Compound	System	Functional	Remark	Average bond length d of OH with 3 cation neighbors on the higher-vacuum-level side [Å]	Mean q_Bader of OH bound to 3 cations (face with higher E_vac) [e]	Mean Bader charge of H2O bound to no cations (at the face with the higher vacuum level) [e]	Average cation–H2O bond length for H2O coordinated to 1 cation on the higher-vacuum-level face [Å]	Average Bader charge of H2O bonded to 1 cation on the surface with the higher vacuum level [e]
unsupported 8-cation-layer Hf0.5Zr0.5O2 (112) slab cleaved from the tetragonal P42/nmc phase	indexed on a 3.6 × 3.6 × 5.2 Å cell, Hf and Zr in alternate planes, with 5 H2O taken up on each face per 37 Å² cell	r2SCAN+rVV10	not checked against measurements; it may have no barrier to the lower form; some molecules are loosely bound and turn easily; sensitive to the arrangement of H; only metastable	2.33	-0.69	-0.02	2.34	-0.02